With PBEsol, we obtain for tetragonal Hf2MnNi (P4/mmm) a computed band gap of 0.00 eV.